Calculations on orthorhombic CaF2 (calcium difluoride) (space group Pnnm) with DFT-PBEsol yield an energy relative to the fluorite structure of 63.69 meV/atom.